First-principles data

Within r2SCAN, Ca3Au8Sn3 (C2/m) is found to have a nearest neighbours (Au–Sn) of 2.65 Å, a nearest neighbours (Au–Au) of 2.75 Å and a nearest neighbours (Ca–Au) of 3.15 Å.

Zr5Ga2Si2 (Cmce) was studied in r2SCAN, where its reflectance (450 nm) equals 48 %, its reflectance (550 nm) equals 50 %, its reflectance (633 nm) equals 50 % and its reflectance (650 nm) equals 50 %.

Sr3Ag4Sb4 (Immm) was studied in r²SCAN+rVV10, where its states at the Fermi level equals 0.15 per eV per atom.

Within r2SCAN, Ti2AlB2 (P4/mbm) is found to have a reflectance (450 nm) of 53 %, a reflectance (550 nm) of 51 %, a reflectance (633 nm) of 52 % and a reflectance (650 nm) of 53 %.

Within r2SCAN, K2B12F12·4H2O (P-1) is found to have an electrons per atom (filled shells, O 2p) of 5.0, a band centre from the valence band top (filled shells, O 2p) of -3.78 eV, an electrons per atom (filled shells, F 2p) of 5.5 and a band centre from the valence band top (filled shells, F 2p) of -5.13 eV.

Within r2SCAN, TiCoPd2 (P4/mmm) is found to have a reflectance (450 nm) of 62 %, a reflectance (550 nm) of 68 %, a reflectance (633 nm) of 65 % and a reflectance (650 nm) of 64 %.

SrAu2O4 (I41/a) was studied in r²SCAN with spin–orbit coupling, where its r2SCAN gap with the coupling equals 1.84 eV.

Within r²SCAN+U+rVV10, Cs2WOCl5 (I4mm) is found to have a net moment of 0.00 μB/atom.